Simulation summary

short-circuited TiN(111)/Pca2_1-Hf₀.₅Zr₀.₅O₂(001)/TiN(111) heterostructure with each electrode terminated by its Ti plane, 10 cation planes thick, ordered alloy, rock-salt TiN strained to fit the film, abrupt single-domain model, polarization counted from cubic fluorite, planes counted from the interface that the polarization points away from by r2SCAN+rVV10 (remark: not checked against measurements; the film became distorted at an interface) → out-of-plane component of the cation–anion relative polar displacement for cation layer 2 0.26 angstrom, out-of-plane component of the cation–anion relative polar displacement for cation layer 3 0.27 angstrom, out-of-plane component of the cation–anion relative polar displacement for cation layer 4 0.27 angstrom, out-of-plane component of the cation–anion relative polar displacement for cation layer 5 0.27 angstrom, out-of-plane component of the cation–anion relative polar displacement for cation layer 6 0.27 angstrom, out-of-plane component of the cation–anion relative polar displacement for cation layer 7 0.27 angstrom
shorted metal-ferroelectric-metal structure of Pca2_1 Hf₀.₅Zr₀.₅O₂(001) with W(110) as top and bottom electrodes, 8 cation planes thick, ordered alloy, bcc W strained to fit the film, abrupt single-domain model, polarization counted from cubic fluorite, with 1/2 O removed for each outermost cation at its top interface, polarized toward the top interface, planes counted from the interface that the polarization points away from by r2SCAN+rVV10 (remark: not checked against measurements) → out-of-plane component of the cation–anion relative polar displacement for cation layer 2 0.26 angstrom, out-of-plane component of the cation–anion relative polar displacement for cation layer 3 0.27 angstrom, out-of-plane component of the cation–anion relative polar displacement for cation layer 4 0.27 angstrom, out-of-plane component of the cation–anion relative polar displacement for cation layer 5 0.28 angstrom, out-of-plane component of the cation–anion relative polar displacement for cation layer 6 0.28 angstrom, out-of-plane component of the cation–anion relative polar displacement for cation layer 7 0.28 angstrom